compound  system  functional  remark  energy of segregation from the same kind of site in bulk NiSi to the most stable site (negative if bound) [eV]
substitutional W (Si site) at the (101) twin boundary of NiSi in the MnP structure  0.99 solute atoms per nm²  RPBE  not checked against measurements; a lower structure may exist  -1.17